Relaxed structures from a DFT study of B at the (20-21)[1-210] symmetric tilt grain boundary in hcp Ru

They can include metastable forms and reference structures, such as a clean host or a free molecule. Learned potentials proposed many of the starting structures, and made any amorphous part.

A bicrystal and its third vector (BRu132), relaxed in r2SCAN:
133
Lattice="8.1123 0 0 -4.0562 8.8405 -0.0001 0 -0.0004 25.1419" pbc="T T T"
Ru 1.351 1.643 0
Ru 4.054 1.643 0
Ru 6.758 1.643 0
Ru -1.353 8.218 0
Ru 1.35 8.218 0
Ru 4.054 8.217 0
Ru -1.353 4.108 1.174
Ru 1.351 4.108 1.174
Ru 4.055 4.109 1.174
Ru -2.705 6.348 1.33
Ru -0.001 6.348 1.331
Ru 2.703 6.348 1.33
Ru -2.706 8.838 2.204
Ru -0.001 8.839 2.205
Ru 2.703 8.838 2.204
Ru -0.001 2.244 2.369
Ru 2.703 2.244 2.369
Ru 5.407 2.244 2.369
Ru -0.001 4.711 3.388
Ru 2.703 4.711 3.386
Ru 5.407 4.711 3.386
Ru -1.354 6.993 3.522
Ru 1.352 6.992 3.522
Ru 4.055 6.992 3.519
Ru -0.001 0.61 4.481
Ru 2.703 0.61 4.479
Ru 5.407 0.61 4.479
Ru 1.351 2.861 4.665
Ru 4.055 2.861 4.661
Ru 6.76 2.861 4.665
Ru -1.353 5.345 5.617
Ru 1.351 5.345 5.617
Ru 4.055 5.347 5.613
Ru -2.706 7.607 5.811
Ru -0.001 7.607 5.809
Ru 2.704 7.607 5.811
Ru 1.35 1.228 6.728
Ru 4.055 1.227 6.723
Ru 6.76 1.228 6.728
Ru -0.001 3.487 6.928
Ru 2.705 3.489 6.917
Ru 5.405 3.489 6.917
Ru -2.708 5.974 7.876
Ru -0.001 5.974 7.875
Ru 2.706 5.974 7.876
Ru -1.353 8.221 8.05
Ru 1.351 8.221 8.05
Ru 4.055 8.23 8.062
Ru -0.001 1.838 9.017
Ru 2.717 1.834 8.991
Ru 5.393 1.834 8.991
Ru -1.363 4.125 9.158
Ru 1.361 4.125 9.158
Ru 4.055 4.126 9.157
Ru -1.371 6.602 10.159
Ru 1.369 6.602 10.159
Ru 4.055 6.594 10.187
Ru -2.699 8.83 10.345
Ru -0.001 8.831 10.346
Ru 2.697 8.83 10.345
Ru 1.412 2.457 11.187
Ru 4.055 2.482 11.225
Ru 6.699 2.457 11.186
Ru -0.001 4.779 11.315
Ru 2.711 4.738 11.388
Ru 5.4 4.738 11.388
Ru -0.001 0.616 12.571
Ru 2.725 0.588 12.571
Ru 5.384 0.588 12.571
B -0.002 3.07 12.571
Ru -0.002 7.133 12.571
Ru -2.706 7.19 12.571
Ru 2.702 7.19 12.571
Ru 2.709 4.737 13.753
Ru 5.399 4.737 13.753
Ru -0.002 4.778 13.827
Ru 4.054 2.481 13.918
Ru 1.41 2.456 13.956
Ru 6.698 2.456 13.956
Ru -2.7 8.829 14.797
Ru -0.002 8.83 14.796
Ru 2.696 8.829 14.798
Ru -1.372 6.601 14.983
Ru 1.368 6.601 14.983
Ru 4.054 6.593 14.955
Ru -1.364 4.124 15.984
Ru 1.36 4.124 15.984
Ru 4.054 4.125 15.985
Ru -0.002 1.837 16.125
Ru 2.716 1.833 16.151
Ru 5.392 1.833 16.151
Ru -1.354 8.22 17.092
Ru 1.35 8.22 17.092
Ru 4.054 8.229 17.079
Ru -2.709 5.973 17.266
Ru -0.002 5.974 17.267
Ru 2.705 5.973 17.266
Ru -0.002 3.486 18.214
Ru 2.704 3.488 18.225
Ru 5.404 3.488 18.225
Ru 1.349 1.227 18.414
Ru 4.054 1.226 18.419
Ru 6.759 1.227 18.414
Ru -2.707 7.606 19.331
Ru -0.002 7.606 19.333
Ru 2.703 7.606 19.331
Ru -1.354 5.345 19.525
Ru 1.35 5.345 19.525
Ru 4.054 5.346 19.529
Ru 1.35 2.86 20.477
Ru 4.054 2.86 20.481
Ru 6.759 2.86 20.477
Ru -0.002 0.609 20.661
Ru 2.702 0.609 20.663
Ru 5.407 0.609 20.663
Ru -1.355 6.992 21.62
Ru 1.351 6.992 21.62
Ru 4.054 6.992 21.623
Ru -0.002 4.71 21.754
Ru 2.702 4.71 21.756
Ru 5.406 4.71 21.756
Ru -0.002 2.243 22.773
Ru 2.702 2.243 22.773
Ru 5.407 2.243 22.773
Ru -2.707 8.837 22.938
Ru -0.002 8.838 22.937
Ru 2.703 8.837 22.938
Ru -2.706 6.347 23.812
Ru -0.002 6.347 23.811
Ru 2.702 6.347 23.812
Ru -1.354 4.107 23.968
Ru 1.349 4.107 23.968
Ru 4.054 4.108 23.968

A bicrystal and its third vector (BRu44), relaxed in r2SCAN:
45
Lattice="2.7041 0 0 -1.352 8.8405 0.0001 -0.0004 0.0001 25.2681" pbc="T T T"
Ru 1.351 1.643 0
Ru 1.351 8.224 0
Ru 1.351 4.113 1.173
Ru -0.001 6.352 1.329
Ru 1.351 0 2.208
Ru -0.001 2.248 2.367
Ru -0.001 4.715 3.389
Ru 1.351 6.996 3.52
Ru -0.001 0.613 4.477
Ru 1.351 2.864 4.661
Ru 1.351 5.349 5.619
Ru -0.001 7.611 5.811
Ru 1.351 1.236 6.729
Ru -0.001 3.496 6.915
Ru -0.001 5.979 7.882
Ru 1.351 8.227 8.052
Ru -0.001 1.834 8.973
Ru 1.351 4.133 9.174
Ru 1.351 6.628 10.164
Ru -0.001 8.823 10.361
Ru 1.351 2.426 11.205
Ru -0.001 4.803 11.35
Ru -0.001 0.555 12.634
B -0.001 3.124 12.634
Ru -0.001 7.136 12.634
Ru -0.001 4.803 13.919
Ru 1.351 2.425 14.064
Ru -0.001 8.823 14.908
Ru 1.351 6.627 15.105
Ru 1.351 4.133 16.094
Ru -0.001 1.833 16.295
Ru 1.351 8.227 17.216
Ru -0.001 5.979 17.387
Ru -0.001 3.496 18.353
Ru 1.351 1.236 18.539
Ru -0.001 7.611 19.458
Ru 1.351 5.349 19.649
Ru 1.351 2.864 20.608
Ru -0.001 0.613 20.791
Ru 1.351 6.996 21.749
Ru -0.001 4.715 21.879
Ru -0.001 2.248 22.902
Ru 1.351 0 23.061
Ru -0.001 6.352 23.94
Ru 1.351 4.113 24.095
